With DFT (PBE), we obtain for chalcopyrite CuGaTe2 ((001) biaxial strain, ε = +1.6%) a lowest optical phonon at the zone centre (negative if imaginary) of 56.29 cm⁻¹.